At the derived from AMSET without the carriers' screening of phonons (r2SCAN's bands fitted to HSE06's, with spin-orbit coupling), and from the phonons' Boltzmann equation (r2SCAN) level, Ag2CdSiSeS3 [Cm] shows an n-type zT_max at 600 K with κ_lat extrapolated from 300 K of 0.54. At the derived from AMSET without the carriers' screening of phonons (r2SCAN's bands fitted to HSE06's, with spin-orbit coupling), and from the phonons' Boltzmann equation (r2SCAN+rVV10) level, chalcopyrite ZnSiAs2 [I-42d] shows an n-type zT_max at 600 K with κ_lat extrapolated from 300 K of 0.305. At the derived from AMSET without the carriers' screening of phonons (r2SCAN's bands fitted to HSE06's, with spin-orbit coupling), and from the phonons' Boltzmann equation (r2SCAN+rVV10) level, β-NaFeO2-type LiInS2 shows an n-type zT_max at 600 K with κ_lat extrapolated from 300 K of 0.050. At the derived from AMSET without the carriers' screening of phonons (r2SCAN's bands fitted to HSE06's, with spin-orbit coupling), and from the phonons' Boltzmann equation (r2SCAN+rVV10) level, AsS2 [P21] shows an n-type zT_max at 600 K with κ_lat extrapolated from 300 K of 0.417. According to derived from AMSET without the carriers' screening of phonons (r2SCAN's bands fitted to HSE06's, with spin-orbit coupling), and from the phonons' Boltzmann equation (r2SCAN), Mg8ZnN6 [P63/mcm] has an n-type zT_max at 600 K with κ_lat extrapolated from 300 K of 0.0412. At the derived from AMSET without the carriers' screening of phonons (r2SCAN's bands fitted to HSE06's, with spin-orbit coupling), and from the phonons' Boltzmann equation (r2SCAN) level, BeZnSi2As4 [I-4] shows an n-type zT_max at 600 K with κ_lat extrapolated from 300 K of 0.18. According to derived from AMSET without the carriers' screening of phonons (r2SCAN's bands fitted to HSE06's, with spin-orbit coupling), and from the phonons' Boltzmann equation (r2SCAN), HgBeSe2 [I-42d] has an n-type zT_max at 600 K with κ_lat extrapolated from 300 K of 0.221. At the derived from AMSET without the carriers' screening of phonons (r2SCAN's bands fitted to HSE06's, with spin-orbit coupling), and from the phonons' Boltzmann equation (r2SCAN+rVV10) level, Mg2CdTe3 [Cc] shows an n-type zT_max at 600 K with κ_lat extrapolated from 300 K of 0.106. At the derived from AMSET without the carriers' screening of phonons (r2SCAN's bands fitted to HSE06's, with spin-orbit coupling), and from the phonons' Boltzmann equation (r2SCAN+rVV10) level, InSe3 [P1] shows an n-type zT_max at 600 K with κ_lat extrapolated from 300 K of 0.54. At the derived from AMSET without the carriers' screening of phonons (r2SCAN's bands fitted to HSE06's, with spin-orbit coupling), and from the phonons' Boltzmann equation (r2SCAN+rVV10) level, CaIr2P2 [P3_221] shows an n-type zT_max at 600 K with κ_lat extrapolated from 300 K of 0.929.